According to DFT-HSE06, a vanadium-for-Ti substitution in LiNbO3-type O3TiZn (#161) (1 of 8 replaced) (remark: doubtful: it includes the strain energy of another functional's geometry) has a ΔE_sub of 2.1 eV.